Calculations on the band of the symmetric C-H stretch of CH3 bonded to Ga (2 modes per cell) at the reacting site after the step O-SiMe3* + GaMe3 → O-GaMe2* + SiMe4 (earlier: SiMe3(NMe2) binds at O-H and loses NMe2 as HNMe2) on α-cristobalite SiO2(101) with 4.9 single silanols per nm² (1.6 nm² cell) with rev-vdW-DF2 (remark: not checked against measurements; the product may have lower forms) yield an IR intensity per cell with the field normal to the surface of 3.2 km/mol.